Simulation summary

| crystal | symmetry | case | functional | remark | result |
|---|---|---|---|---|---|
| Ba2FeCu3Ga10 | Cm | at 5 GPa | r2SCAN | - | density of states within about 0.4 eV of the Fermi level 0.343 states/eV per atom |
| triclinic C10H6Br2AgCl4N2 | P-1, No. 2 | at p = 1 GPa | rVV10 | doubtful: the average over energy may be far from the value at the Fermi level itself, and can even change the other way | density of states within about 0.4 eV of the Fermi level 0.113 states/eV per atom |
| monoclinic SbAs | C2/c, No. 15 | - | TM | doubtful: the cells may differ in a second way, such as a distortion that only some of them made, so their differences needn't come from the stated change | density of states within about 0.4 eV of the Fermi level 0.187 states/eV per atom |
| tetragonal Fe2InSi | P4/mmm, No. 123 | AFM stacking of FM (100) layers | PBEsol | - | density of states within about 0.4 eV of the Fermi level 1.087 states/eV per atom; largest spin moment on one atom 0.575 μB; energy relative to the ferromagnetic start 10.03 meV per Fe atom |